Simulation summary

Si, Fe_{Si}, charge +1, spin 3/2, about Cs symmetry, nucleus: Fe with 4 Si at 2.36 to 2.43 Å, part of the defect and with the most spin | PBEsol on HSE06 geometries (remark: transition-metal guests' couplings missed their lab check; not fully relaxed; another electronic state than HSE06's; may be spin-contaminated; not a gapped ground state in this method; sensitive to the k-mesh; the orbital term is left out, and may be large) | ⁵⁷Fe Fermi contact coupling -3.58 MHz | ⁵⁷Fe dipolar hyperfine parameter A_dip (A∥ = A_iso + 2A_dip) 1.73 MHz